{"compound": "Ti4Mo", "space_group": "P21/m", "method": "hybrid DFT (HSE06)", "theoretical E_gap [eV]": 0.0}
{"compound": "TiIrCoGe", "space_group": "I-4m2", "method": "hybrid DFT (HSE06)", "theoretical E_gap [eV]": 0.0}
{"compound": "Ti₄NbRu₅", "space_group": "P4/mmm", "system": "(110) facet, d_slab = 4.3 Å", "method": "DFT-PBEsol", "theoretical E_gap [eV]": 0.0}
{"compound": "Sc₃CP", "space_group": "Cmcm", "system": "(110) facet, d_slab = 13.3 Å", "method": "hybrid DFT (HSE06)", "theoretical E_gap [eV]": 0.0}
{"compound": "VB₃", "space_group": "R-3m", "system": "(11-20) facet, d_slab = 4.4 Å", "method": "hybrid DFT (HSE06)", "theoretical E_gap [eV]": 0.0}
{"compound": "Sc₆ReO₁₂", "space_group": "R-3", "system": "(10-11) facet, d_slab = 11.7 Å", "method": "HISS", "theoretical E_gap [eV]": 2.7}
{"compound": "ScV₂Ga₄", "space_group": "I4/mmm", "system": "(101) facet, d_slab = 16.0 Å", "method": "hybrid DFT (HSE06)", "theoretical E_gap [eV]": 0.0}
{"compound": "LiBeAs", "space_group": "P6₃mc", "system": "(11-20) facet, d_slab = 9.6 Å", "method": "PBEsol+D3(BJ)", "theoretical E_gap [eV]": 0.8}